r2SCAN+rVV10 predicts that KBa₄Sr₃Bi₃Te₃ in P2₁/m has a ΔEf of -1.44 eV atom⁻¹.
r2SCAN+rVV10 predicts that Ca₃Cd₂As₂S₂ in R3̄m has a ΔEf of -1.48 eV atom⁻¹.
r2SCAN+rVV10 gives LiRh₄In₅ in P4/m a volume per atom of 16.8 Å^3/atom.
r2SCAN+rVV10 gives KNb₇Bi₂ in P4/nmm a bulk modulus K of 27 GPa.